Calculated properties

Calculations on a Si atom (bonded to 2 C and 2 Cl) of intact adsorbed SiMe2Cl2 on bare Si(100) in the p(2×2) buckled-dimer reconstruction (at a coverage of 0.85/nm²) with PBEsol ΔSCF on r²SCAN+rVV10 geometries (remark: its lab check passed, but had no case like this; at best metastable, as a reacted form is lower; less sure, as electrons probably drifted into a level that the hole pulls down) yield a Si 2p3/2 binding energy (referenced to the vacuum level of the adsorbate-free surface, calibrated to one measured line) of 107.52 eV and a Si 2p3/2 core-level shift with respect to the substrate line of 3.18 eV.
With r²SCAN+rVV10, we obtain for P(OMe)3 adsorbed on hydroxylated α-Al2O3(0001), with 15.3 bridging OH per nm² (coverage 0.73 per nm², intact) a deformation energy of the surface of 0.06 eV, a molecular deformation energy on adsorption of 0.06 eV, an interaction energy (E_int) of the distorted fragments, adsorbate and surface of -0.94 eV and a non-local van der Waals contribution to the adsorption energy of -0.39 eV.
With r²SCAN+rVV10, we obtain for an isolated Cu adatom on Mo(110) whose top layer contains Au at a fraction of 1/4 (remark: this method missed its lab check on metal adatoms; the added element's arrangement is assumed) an energy of adsorption from the free atom (negative for stable adsorption) of -3.739 eV.
Calculations on an O atom (bonded to 1 Ti at 1.91 Å and 2 Zr at 2.07 to 2.14 Å; bonded to the added Ti; 4.3 Å into the monoclinic ZrO2(010) from the electrode's outer plane) at Ti on Zr's site (3.0 Å into the monoclinic ZrO2(010) from the electrode's outer plane) in a stack of stack of ZrO2 (monoclinic, (010) orientation) between TiN(001) electrodes with its oxygen content raised by 5.5 atoms/nm² with r²SCAN ΔSCF (remark: atoms' shifts narrowly missed their lab check; one small model of the interface) yield an E_B(O 1s, with defect) − E_B(O 1s, same atom without defect) of 0.10 eV.
Calculations on LiGe (I41/amd) (r2SCAN structure) with PBEsol + Boltzmann transport with a constant mean free path (remark: not checked against measurements) yield an orbital magnetoresistance with the field perpendicular to the current (three-axis average, field × mean free path = 100 T nm) of 3.4 %, an orbital magnetoresistance with the field perpendicular to the current (three-axis average, field × mean free path = 1000 T nm) of 79 %, a longitudinal orbital MR ratio [ρ(B) − ρ(0)]/ρ(0) at Bℓ = 100 T nm, three-axis mean of 1.9 % and a longitudinal orbital MR ratio [ρ(B) − ρ(0)]/ρ(0) at Bℓ = 1000 T nm, three-axis mean of 30 %.
Calculations on C incorporated on the Si sublattice where C54-type TiSi2(001) coherently joins O-terminated low-quartz SiO2(0001) (one solute in every 0.59 nm², 1:1 surface cells coincident, 0.1° twist, SiO2 lattice strained by -2.9% and -3.4%, axes ordered from a (shortest) to c (longest)) with RPBE (remark: the same calculation in r2SCAN missed its lab check; an idealized interface, with no sites tried inside the SiO2; the conductor would break within itself first; the fracture surfaces are metastable; the bare oxygen-rich face may have a lower form) yield a ΔW_sep per solute atom (Rice-Wang), solute on the TiSi2 fracture surface, negative for embrittlement of -0.03 eV.
Calculations on Li_{i} in diamond (C) (charge state -1, free-carrier scattering neglected, defect concentration 1 × 10²⁰ cm⁻³, T = 300 K, RTA) with PBEsol (partly with r²SCAN force constants) + T-matrix and Boltzmann transport (remark: the same calculation in r2SCAN missed its lab check on dopants that give free carriers; from a small supercell, whose images affect the defect strongly) yield a 50% accumulation frequency of the lattice thermal conductivity of 6.1 THz and a Λ_ph at 50% cumulative κ_ph of 1400 nm.
With rev-vdW-DF2//r²SCAN+rVV10, we obtain for the reaction O-Hf(NEtMe)2(OH)* + H2O → O-Hf(NEtMe)(OH)2* + HNEtMe (co-reactant's ligand exchange; following O-H* + Hf(NEtMe)4 → O-Hf(NEtMe)3* + HNEtMe and then O-Hf(NEtMe)3* + H2O → O-Hf(NEtMe)2(OH)* + HNEtMe; the grafted Hf is bonded to one O and one OH of the surface) on low-cristobalite SiO2(101) with 4.9 single silanol groups per square nanometre (surface supercell of 1.63 nm²) (remark: r2SCAN+rVV10 missed its lab check on barriers; a lower path may exist) an activation energy from the adsorbed state of 0.55 eV, a relative energy of the transition state (zero = separated reactants) of -0.25 eV, a reverse activation energy from the adsorbed products of 0.74 eV and an overall activation energy, largest rise from any state to a later one, with desorption included of 0.66 eV.
With r²SCAN+rVV10, we obtain for the reaction Si-CH3 + HCl → Si-Cl + CH4 of one molecule with one Si-CH3 bond in organosilicate glass (SiCOH) with two methyl groups to three Si (modelled as Si27C18O45H54) (at one 1.84 Å bond picked as typical, with the attacked Si bonded to 3 O and 1 C, and the leaving C to 3 H and 1 Si at angles of 111°, 111° and 111° to the bond, with the molecule beside it, before it reacts) (remark: the glass is a bond-switching model) a net Bader charge of the silicon atom under attack of 3.16 e, an AIM charge on the departing carbon atom of -0.74 e, a Bader charge of the chlorine from the molecule of -0.39 e and an atoms-in-molecules (AIM) net charge of the transferred hydrogen of 0.36 e.
Calculations on the aqueous-phase attack of the OH⁻ ion that cleaves the Si–N bond of Si(NH2)3-NHSiH3 (a cluster representing silicon nitride) (explicit solvation by 3 further H2O, 1 mol dm⁻³ etchant, by an associative mechanism) with DLPNO-CCSD(T)/CBS//B3LYP-D4 plus ωB97M-V/SMD solvation (remark: this method missed its lab check) yield a ΔG_RC relative to isolated reactants (T = 25 °C) of 30.9 kJ mol⁻¹, a Gibbs free energy of the first transition state (Si-O bond formation) relative to the separated reactants at 25 °C of 67.8 kJ mol⁻¹, a ΔG(INT1, adduct) at 25 °C relative to separated reactants of 41.3 kJ mol⁻¹, a Gibbs free energy of the second transition state (H transfer) relative to the separated reactants at 25 °C of 69.2 kJ mol⁻¹, a ΔG(separated reactants → adduct Int2) at 25 °C of 67.0 kJ mol⁻¹ and a ΔG of the product complex vs. separated reactants (25 °C) of -10.7 kJ mol⁻¹.
Calculations on a single Ag adatom on suspended single-layer 1H-MoS2 containing one S vacancy in its upper face, at 4% biaxial tension with RPBE on r²SCAN+rVV10 geometries (remark: not checked against measurements; from below, a trap on the path costs more to leave) yield an activation energy for passing through the sheet from above, starting from the landing site of 4.19 eV and an energy barrier for penetration through the sheet from below, measured from the landing site of 2.87 eV.
Calculations on an In atom (with a share of the trapped electrons; neighbours O at 2.04, 2.06, 2.17 and 2.36 Å; nearest metal Ga at 2.66 Å; 1.77 Å from the defect) at an O vacancy (charge 0; the missing O was bonded to 3 In and 1 Ga; nearest metals Ga at 1.6 Å, In at 1.8 Å, In at 2.4 Å, In at 2.7 Å and In at 3.4 Å) in amorphous In-Ga-Zn oxide (In:Ga:Zn = 3:1:1) with r²SCAN ΔSCF (remark: not checked against measurements; a learned potential made the glass) yield an In 3d core-level shift (CLS) from the mean In binding energy in the pristine film of -0.16 eV.
Calculations on gaseous SiClBr2 (name: dibromochlorosilyl radical) with CCSD(T)//ωB97X-D3(BJ) yield an IP_ad of 7.65 eV.
With RPBE//rev-vdW-DF2, we obtain for CHCCCH adsorbed on the Ru (10-15) facet (remark: the same calculation in rev-vdW-DF2 missed its lab check) a ΔE_ads (negative for stable adsorption) of -3.66 eV and a ΔE_form (ref. CH4(g) and H2(g)) of 5.36 eV.
With r2SCAN, we obtain for an O atom (bonded to 4 In; 2.72 Å from the defect) at an O vacancy holding two H (charge +2; as one H on metal and a hydroxyl; the missing O was bonded to 4 In; nearest metals In at 2.1 Å, In at 2.5 Å, In at 2.8 Å, In at 2.9 Å and In at 3.5 Å) in amorphous In2O3 (a-In2O3) (remark: such values missed their lab check; a learned potential made the glass) a C_Q(¹⁷O) of 2.97 MHz and an asymmetry η_Q of the quadrupole coupling tensor of 0.86.
Calculations on dicarbonyl(methylcyclopentadienyl)(nitrosyl)molybdenum adsorbed on a full inhibitor layer of acetic acid (bound by AcOH → C2H3O2* + ½ H2; 5.6 per nm²) on clean TiN(100) surface (A = 1.78 nm², P = 10 Pa) with transition-state theory on rev-vdW-DF2//r²SCAN+rVV10 (remark: not checked against measurements; its electronic state is in doubt; with estimated vibrations) yield a log10 of the fractional coverage of physisorbed or chemisorbed intact molecules in equilibrium with the gas at 250 °C, not counting reactions of -10.9.
Calculations on the reaction SiH3(NiPr2) → C6H16NSi* + H* (by C-H scission; SiH3(NiPr2) = (diisopropylamino)silane) on bare Cu(111) surface (supercell area of 0.88 nm²) with rev-vdW-DF2//r²SCAN+rVV10 (remark: r2SCAN+rVV10 missed its lab check on barriers) yield an activation barrier from the adsorbed state of 1.07 eV and a ΔE_TS (vs. separated reactants) of 0.34 eV.
Calculations on F occupying the oxygen site in a-InGaZnO4 with r2SCAN (remark: a learned potential made the glass; not checked against measurements; some sites trap no further electrons; some of its traps are shallow in r2SCAN, and may ionise in a larger cell) yield a σ[ε(+1/-1)], site-to-site of 0.37 eV.
Calculations on a free-standing (101) slab of tetragonal (P42/nmc) ZrO2 with 5 cation layers (hkl for a 3.6 × 3.6 × 5.2 Å cell, ε_biax = +1.5%, bare) with r²SCAN+rVV10 (remark: not checked against measurements; it may have no barrier to the lower form; only metastable) yield a surface energy γ (mean of both faces, relative to the equally strained crystal) of 1.54 J/m2, an energy relative to the unstrained bulk monoclinic (P21/c) phase of 520.8 meV per cation, a relative energy (vs. this slab's lowest-energy structure found) of 4 meV per cation and a magnitude of the vacuum potential step across the slab of 0.01 eV.
With PBEsol, we obtain for Ni_{Si} in RhSi (Pnma) (remark: it's magnetic in only some functionals) a Ni defect site moment along the supercell's total magnetic moment of 0.00 μB.
With PBEsol, we obtain for scandium-doped wurtzite GaN (33.3% of cation sites) ((0001) film, -1% biaxial strain, one Ga32Sc16N48 SQS) (remark: the same calculation in HSE06 missed its lab check) a calculated band gap (counting any defect levels) of 2.62 eV.
With ωB97M-V//ωB97X-D3(BJ), we obtain for gaseous CHF=CF (name: 1,2-difluorovinyl radical) a C 2p character of the excess-electron orbital in the relaxed anion of 56 %, a C 2s character of the excess-electron orbital in the relaxed anion of 24 %, a F 2p character of the excess-electron orbital in the relaxed anion of 15 %, an excess-electron MO fraction outside the free atoms' occupied AO shells (optimized anion) of 5 % and a r_rms of the extra electron's orbital in the relaxed anion of 1.3 Å.
Calculations on the transition state in the aqueous oxidation of the Si-H bond of Si-H on the dimer of a nine-atom cage cut from Si(100) and capped with H (a cluster model of silicon) by peracetic acid (3 further explicit waters, etchant at 1 mol/L, one-step oxidation; at this point: Si-O forms, H-O forms, Si-H breaks, O-O breaks and 2 H transfers) with ωB97M-V/SMD//B3LYP-D4 (remark: probably too high, as this functional overestimates saddles with a long O-O bond) yield a Wiberg bond order (WBO) of the silicon–hydrogen bond to the leaving group of 0.63, an intrinsic atomic orbital partial charge on the central silicon atom of 0.07 e, an IAO-derived partial atomic charge on the H being displaced of 0.03 e and a Wiberg bond order of the Si–O bond being formed of 0.12.
Calculations on scandium-doped wurtzite GaN (25% of cation sites) ((0001) film, +2% biaxial strain, one Ga36Sc12N48 SQS) with r²SCAN+rVV10 (remark: not checked against measurements) yield a thickness coupling coefficient kt² of 13.6 %.